Computed values

* SiH2Cl2 adsorbed on Ni-terminated δ-Ni2Si(100) (axes b < a < c) precovered with 13.4 Si per nm², A = 1.05 nm²: RPBE//rev-vdW-DF2 (remark: the same calculation in rev-vdW-DF2 missed its lab check on clean surfaces) adsorption energy (negative if bound) 0.25 eV
* OH adsorbed on hydroxylated monoclinic ZrO2(001), with 7.5 bridging OH per nm², molecular adsorption, coverage 0.93 nm⁻²: rev-vdW-DF2//r2SCAN+rVV10 (remark: not checked against measurements) adsorption energy (negative if bound) -1.55 eV
* SiCl3CH3 adsorbed on the (131) surface of C54-phase TiSi2 with mixed Si/Ti termination (lattice parameters a < b < c): RPBE//rev-vdW-DF2 (remark: the same calculation in rev-vdW-DF2 missed its lab check) adsorption energy (negative if bound) 0.03 eV, formation energy (against CH4(g), SiH4(g), HCl(g) and H2(g)) -1.93 eV
* SiHCl3 adsorbed on Si-terminated tetragonal MoSi2(112) precovered with 5.6 I per nm², 1.24 nm² cell: r2SCAN+rVV10//rev-vdW-DF2 (remark: the same calculation in rev-vdW-DF2 missed its lab check on clean surfaces; the surface itself rearranges; the search may have missed a lower arrangement of the layer) adsorption energy (negative if bound) -0.53 eV, change in adsorption energy from the clean surface (positive if weaker) -0.12 eV
* Ta(CH3)3Cl2 adsorbate on Si-terminated TaSi2(10-12) bearing 17.7 Ta atoms nm⁻², A = 1.53 nm²: r2SCAN+rVV10//rev-vdW-DF2 (remark: the same calculation in rev-vdW-DF2 missed its lab check on clean surfaces; the surface itself rearranges; it may split as it lands; the layer has a lower arrangement that the search missed) adsorption energy (negative if bound) -5.79 eV, change in adsorption energy from the clean surface (positive if weaker) -4.53 eV
* MoO2I2 on the (110) surface of molybdenum precovered with 7.1 CH3 species per nm², A = 1.12 nm²: r2SCAN+rVV10//rev-vdW-DF2 (remark: the same calculation in rev-vdW-DF2 missed its lab check on clean surfaces) adsorption energy (negative if bound) -3.97 eV
* O2 on the (0001) surface of ruthenium precovered with 9.8 CO species per nm², A = 1.02 nm²: RPBE//rev-vdW-DF2 (remark: the same calculation in rev-vdW-DF2 missed its lab check on clean surfaces) adsorption energy (negative if bound) -0.73 eV
* aniline adsorbed on AlN(10-10), with one NH2 on each top Al and one H on each top N, coverage 1.08 per nm², intact: RPBE-D3//r2SCAN+rVV10 (remark: not checked against measurements) adsorption energy (negative if bound) -0.64 eV
* RhCl(PF3)2(ads) on Cl-precovered Rh(211) with an Cl areal density of 5.6 × 10^14 cm⁻², A = 1.78 nm²: optB88-vdW//rev-vdW-DF2 (remark: the same calculation in rev-vdW-DF2 missed its lab check on clean surfaces; a bond is so stretched that an adsorbate may be little more than its pieces; an adsorbed state may be short-lived; it may split as it lands) adsorption energy (negative if bound) -2.96 eV, change in adsorption energy from the clean surface (positive if weaker) 1.26 eV
* AsH3 adsorbed on chlorinated rutile TiO2(110), with 2.6 terminal Cl and 2.6 bridging Cl per nm², coverage 0.87 per nm², intact: HSE06-D3//r2SCAN+rVV10 (remark: not checked against measurements; depends on the slab's thickness) adsorption energy (negative if bound) -1.02 eV
* SiCl4 adsorbate on Si-terminated NiSi2(111) bearing 5.2 Cl atoms nm⁻², A = 1.15 nm²: rev-vdW-DF2 (remark: this method missed its lab check on clean surfaces) adsorption energy (negative if bound) -0.54 eV, change in adsorption energy from the clean surface (positive if weaker) -0.14 eV
* CO2 on the Ni/Si-terminated (111) surface of NiSi at an initial CO coverage of 8.6 nm⁻², A = 1.16 nm²: RPBE//rev-vdW-DF2 (remark: the same calculation in rev-vdW-DF2 missed its lab check on clean surfaces; the layer rearranges into a higher form than its reference, and a lower one may exist) adsorption energy (negative if bound) 0.54 eV, change in adsorption energy from the clean surface (positive if weaker) 0.84 eV
* CH3 adsorbate on the Si termination of NbSi2(10-12) with an existing N(CH3)2 adlayer (3.9 N(CH3)2 nm⁻²), A = 1.53 nm²: r2SCAN+rVV10//rev-vdW-DF2 (remark: the same calculation in rev-vdW-DF2 missed its lab check on clean surfaces) adsorption energy (negative if bound) -2.16 eV, change in adsorption energy from the clean surface (positive if weaker) 0.36 eV
* OH on GaN(0001) covered by Cl at three-quarters of a monolayer, counted per top Ga atom, molecular adsorption, coverage 0.95 nm⁻²: ωB97M-V//r2SCAN+rVV10 (remark: not checked against measurements; the slab has an unscreened polarization field; at best metastable, as a reacted form is lower in r2SCAN+rVV10) adsorption energy (negative if bound) -1.20 eV
* adsorbed cyclo-C(CH3)CH2CH2CH2CH on the (100) surface of iridium: rev-vdW-DF2 (remark: this method missed its lab check) adsorption energy (negative if bound) -1.79 eV, formation energy (against CH4(g) and H2(g)) 3.45 eV
* Ru(Me-amd)2(CO)2 adsorbed on Al-terminated RuAl(100) precovered with 1.9 CH3CH(CH2)CH3 per nm², 1.61 nm² cell, Me-amd: N,N'-dimethylacetamidinate: r2SCAN+rVV10//rev-vdW-DF2 (remark: the same calculation in rev-vdW-DF2 missed its lab check on clean surfaces) adsorption energy (negative if bound) -2.61 eV, change in adsorption energy from the clean surface (positive if weaker) -0.37 eV
* CH3Cl adsorbate on Al/Cu-terminated η2-CuAl(001) slab (axes b < c < a): r2SCAN+rVV10//rev-vdW-DF2 (remark: the same calculation in rev-vdW-DF2 missed its lab check) adsorption energy (negative if bound) -0.49 eV, formation energy (against CH4(g), HCl(g) and H2(g)) 0.45 eV
* GaEt3 adsorbed on Ge(100)-(2×1), with one OH and one H on each dimer, and every OH on the same side of the row, molecular adsorption, coverage 0.78 nm⁻²: ωB97M-V//r2SCAN+rVV10 (remark: not checked against measurements; at best metastable, as a reacted form is lower in r2SCAN+rVV10) adsorption energy (negative if bound) -1.23 eV
* CH3 on Al/Ni-terminated NiAl(110) at an EtCp precoverage of 3.0 per nm², A = 1.64 nm²: optB88-vdW//rev-vdW-DF2 (remark: the same calculation in rev-vdW-DF2 missed its lab check on clean surfaces) adsorption energy (negative if bound) -1.58 eV
* O3 adsorbed on bare β-Si3N4(10-10), coverage 0.76 per nm², intact: RPBE-D3//r2SCAN+rVV10 (remark: not checked against measurements; a bond of the surface opens) adsorption energy (negative if bound) -5.75 eV
* Pt(MeCp)Me3 adsorbed on fluorinated bixbyite In2O3(111), with 3.4 bridging F per nm², molecular adsorption, coverage 0.56 nm⁻²: ωB97M-V//r2SCAN+rVV10 (remark: not checked against measurements) adsorption energy (negative if bound) -1.24 eV
* SiF4 adsorbate on a bare hexagonal La2O3(0001) slab, molecular adsorption, coverage 0.83 nm⁻²: ωB97M-V//r2SCAN+rVV10 (remark: not checked against measurements) adsorption energy (negative if bound) -1.98 eV
* atomic I adsorbed on Si-terminated CoSi2(111) precovered with 3.4 (EtCp) per nm², A = 1.49 nm²: optB88-vdW//rev-vdW-DF2 (remark: the same calculation in rev-vdW-DF2 missed its lab check on clean surfaces; the layer has a lower arrangement that the search missed) adsorption energy (negative if bound) -2.41 eV
* W(CO)6/wz-ZnO(10-10) (clean), molecular adsorption, coverage 0.75 nm⁻²: rev-vdW-DF2//r2SCAN+rVV10 (remark: not checked against measurements) adsorption energy (negative if bound) -1.10 eV